First-principles data

When LaY<sub>2</sub>ScTe<sub>4</sub> (P2/m) is calculated with r²SCAN+rVV10, the formation energy is -1.52 eV per atom.

When Sr2Pt3GeSi4 (P-4m2) is calculated with DFT-r2SCAN, the formation energy is -0.81 eV per atom.

We ran r²SCAN+rVV10 on La<sub>5</sub>SbSe<sub>4</sub> (I4/mmm) and found that its formation energy is -2.11 eV per atom.

We ran DFT-r2SCAN on RuIr<sub>3</sub>Cu<sub>2</sub>B<sub>3</sub> (Amm2) and found that its formation energy is -0.21 eV per atom.

We ran DFT-r2SCAN on Ca<sub>2</sub>ZnIn<sub>2</sub> (Amm2) and found that its formation energy is -0.45 eV per atom.

We ran DFT-r2SCAN on Eu<sub>2</sub>GeOsO<sub>8</sub> (C2) and found that its formation energy is -2.22 eV per atom.

Experiment gives MgAl2O4 (spinel, Fd-3m) a formation enthalpy of -2299.9 kJ/mol, or -3.4053 eV/atom. When MgAl<sub>2</sub>O<sub>4</sub> (R3m) is calculated with DFT-r2SCAN, the formation energy is -3.25 eV per atom.

When Mg<sub>2</sub>InNbN<sub>4</sub> (Pmn2<sub>1</sub>) is calculated with DFT-r2SCAN, the formation energy is -0.92 eV per atom.

We ran DFT-r2SCAN on Ti<sub>2</sub>Ru (I4/mmm) and found that its formation energy is -0.56 eV per atom.

We ran DFT-r2SCAN on ErCoC (P4<sub>2</sub>/mmc) and found that its formation energy is -0.42 eV per atom.

We ran DFT-r2SCAN on SrMoO<sub>2</sub>N (P4/mmm) and found that its formation energy is -2.05 eV per atom.

We ran DFT-r2SCAN on Ti<sub>3</sub>PdC (C2/m) and found that its formation energy is -0.64 eV per atom.